The substitutional-interstitial W-O pair (W on the Mo site) in cubic molybdenum (Mo) in No. 229 (108-site supercell, pair separation 3.79 Å, 1 common host neighbor, O coordinated by 4 Mo) was studied in RPBE on rescaled r²SCAN geometries (remark: not checked against measurements), where its binding energy of the complex (positive if association is favoured) equals -0.003 eV.